Simulation summary

Within RPBE on rescaled r2SCAN geometries, a pair of carbon and oxygen interstitials in hexagonal Ru (elemental ruthenium) (P6<sub>3</sub>/mmc, #194) (96-site supercell, 4.14 Å apart, sharing no host neighbours, C beside 6 Ru, O beside 4 Ru) (remark: not checked against measurements; may not be converged with the cell's size) is found to have an E<sub>bind</sub> (> 0 attractive, < 0 repulsive) of 0.025 eV.